First-principles data

rev-vdW-DF2 gives Li2TiF6 [#162] an E_f of -3.32 eV atom⁻¹.

DD-r²SCANH gives hexagonal Gd2O3 [#164] a magnetization M of 2.80 Bohr magnetons per atom.

GGA-PBEsol gives tetragonal PtS (+1% uniaxial strain along [100]) (remark: without LO-TO splitting) an ω_max(Γ) of 475 cm-1.

MACE-MPA-0 (machine-learned potential) gives TaRu2Cu [#119] (remark: without LO-TO splitting) an ω_max(Γ) of 201 cm-1.